According to HISS, a Si dangling bond back-bonded to three Si atoms near the SiO<sub>2</sub>/Si(001) interface (model 3) (0.8 Å into the Si from interface 2, total charge -1, reaction: Si-H + H in a bond of the channel → bare Si + H2) (remark: one path at one site in one model; the bonds that change differ from those named; the reactants have a lower arrangement; the same calculation in HSE06 missed its lab check) has an energy barrier from the initial state to the transition state of 1.08 eV.